G0W0@r2SCAN run on YNi2Si2 (yttrium nickel silicide) in I4/mmm, no. 139, start: r²SCAN finished: Z(EF) from r2SCAN-based G0W0 = 0.66, reduction in band dispersion at EF by G₀W₀ corrections to r²SCAN = 12 %, width of the occupied bands in r²SCAN-based single-shot GW = 6.25 eV